DFT results

Pd₄InBi intermetallic in C2/m by DFT-r2SCAN -> real part of the dielectric function at 633 nm -11, imaginary part of the dielectric function at 633 nm 16